First-principles data

rhombohedral Al$_2$Nb$_3$TaV$_6$ in R3m by PET-OMat-S (machine-learned potential) → formation energy -0.14 eV/atom
rhombohedral LiO$_6$ScSn$_2$ in R3, [0001] axis strained uniaxially by +1.2% by PET-OMat-S (machine-learned potential) → volume 12.0 Å³/atom